| crystal | system | theory | remark | reactant-complex free energy at 25 °C, referenced to the free reactants [kJ mol⁻¹] | activation free energy ΔG‡ from the isolated reactants to TS1 at 25 °C (H transfer with formation of the Si-F bond) [kJ mol⁻¹] | ΔG(INT) vs. separated reactants (adduct, 25 °C) [kJ mol⁻¹] | ΔG‡(TS2) with respect to the separated reactants for Si–C scission with H transfer at 25 °C [kJ mol⁻¹] | G_rel of the product complex (25 °C, reference: infinitely separated reactants) [kJ mol⁻¹] |
|---|---|---|---|---|---|---|---|---|
| aqueous cleavage of the Si-C bond of Si(OH)3-C2H5 (a cluster model of a low-k film, as made or after a plasma) by HF | 3 further explicit waters, etchant at 1 mol/L, associative path | ωB97M-V/C-PCM//B3LYP-D4 | this method missed its lab check | 20.1 | 77.3 | 72.9 | 162.4 | -97.7 |